DFT results

Formula, Space group, Method, Result
CsRbCl2, P4/mmm, HSE, theoretical band gap 6.63 eV
Tl2Sn2S5, C2/c, r²SCAN+rVV10, relative mass taken up as O2 in the first step 4.0 %
Cs2RhO3, Immm, r²SCAN+rVV10, volume 21.0 Å3/atom
Sr3In2As4, Pnnm, r²SCAN, ΔHf -1.06 eV atom⁻¹